Formula  Case  Theory  Remark  Net s spin on the atom (in its PAW sphere) [electrons]  Net p spin on the atom (in its PAW sphere) [electrons]  Net d spin on the atom (in its PAW sphere) [electrons]
a-InGaZnO4 (cooling rate 270 K/ps)  In atom (neighbours O at 2.05, 2.05, 2.13, 2.33 and 2.34 Å; nearest metal Zn at 2.91 Å; 7.47 Å from the defect) at an O vacancy holding one H (charge 0; as H on metal; the missing O was bonded to 1 In, 1 Ga and 1 Zn; nearest metals Zn at 1.4 Å, Ga at 2.0 Å, In at 3.0 Å, In at 3.2 Å and Ga at 3.3 Å)  DFT (r2SCAN)  a learned potential made the glass; it may ionize in a larger cell; this form is never the stable one in HSE06  0.004  0.001  0.000